First-principles data

SiO2-on-silicon system with (001) substrate orientation, Si atom (bonded to 3 O at 1.62 to 1.64 Å and 1 Si at 2.48 Å; 1.2 Å from the defect's centre; 2.9 Å into the amorphous SiO2 from the interface) at an O vacancy (charge 0; 3.9 Å into the amorphous SiO2 from the interface) in a stack by hybrid DFT (HSE06) (remark: one small model of the interface) => intrinsic-atomic-orbital (IAO) charge of Si (ground state) 1.40 e